Simulation summary

SevenNet-l3i5 (machine-learned potential) gives neutral Li in an interstitial position in PbGe2Br6 in R-3m (36-atom cell, from the pure elements) (remark: doubtful: it includes the strain energy of another functional's geometry) a formation energy of -1.67 eV.
MACE-MPA-0 (machine-learned potential) gives a neutral S-on-Se antisite (site 1 of 3) in Cd2Hg2SSe3 in P3m1 (32-atom cell, from the pure elements) a formation energy of 0.05 eV.
r2SCAN gives neutral H in an interstitial position in TlMnVBr6 in P312 (27-atom cell, from the pure elements) (remark: doubtful: the run may have ended in a false, metastable or unconverged electronic or spin state) a formation energy of 0.26 eV.
vdW-DF-cx predicts that a neutral Pb-on-Ca antisite in Sr2CaPbSe4 in P2/m (32-atom cell, from the pure elements) (remark: doubtful: it includes the strain energy of another functional's geometry) has a formation energy of 3.07 eV.
SCAN+rVV10 predicts that a neutral Ga interstitial in GaBNP in P3m1 (36-atom cell, from the pure elements) has a formation energy of 7.64 eV.
PBEsol predicts that a neutral Cr-site vacancy in CrCu7 in Fm-3m (32-atom cell, Cu-rich) has a formation energy of 1.39 eV.
r2SCAN predicts that a neutral La-site vacancy (5-fold site) in La3NPBi in P2_1/m (24-atom cell, from the pure elements) has a formation energy of 5.35 eV.
BEEF-vdW gives a neutral P-site vacancy (site 2 of 4) in In5Ga3P4As4 in R3m (48-atom cell, from the pure elements) (remark: doubtful: it includes the strain energy of another functional's geometry) a formation energy of 2.38 eV.
PET-OMat-S (machine-learned potential) predicts that a neutral Ru-site vacancy in Nb7Ru in I4/mmm (32-atom cell, Nb-rich) has a formation energy of 2.91 eV.
LDA gives a neutral Fe vacancy in MgFePO5 in P1 (32-atom cell, from the pure elements) (remark: doubtful: it includes the strain energy of another functional's geometry) a formation energy of 4.00 eV.
PBEsol gives a neutral Zr-on-As antisite (6-fold site) in ZrTiAs2 in R3m (28-atom cell, from the pure elements) a formation energy of 5.00 eV.
optB88-vdW predicts that a neutral Sn-on-Rh antisite (site 2 of 3) in Sr2Rh4Sn3Bi in P-4m2 (30-atom cell, from the pure elements) (remark: doubtful: it includes the strain energy of another functional's geometry) has a formation energy of 1.49 eV.